Compound; Case; Functional; Remark; ¹⁷O quadrupole coupling C_Q (eQV_zz/h) [MHz]; Quadrupole asymmetry parameter η
low-density a-InGaZnO4 model with ρ = 5.53 g·cm⁻³; "O atom (bonded to 1 In, 1 Ga and 2 Zn; 3.01 Å from the defect) at interstitial H (charge -1; as H on metal; nearest metals Zn at 1.7 Å, Zn at 1.9 Å, Zn at 2.1 Å, Ga at 2.7 Å and Zn at 2.7 Å)"; r²SCAN; "such values missed their lab check; a learned potential made the glass; usually not the lowest form at this charge"; 3.41; 0.39